DFT results

low-density amorphous structure of InGaZnO₄ at 5.53 grams per cubic centimetre, O atom (bonded to 2 In, 1 Ga and 1 Zn at 1.88 to 2.41 Å), no defects, quench #3 by LAK on r²SCAN geometries (remark: such values missed their lab check; a learned potential made the glass) => ¹⁷O quadrupole coupling C_Q (eQV_zz/h) 2.59 MHz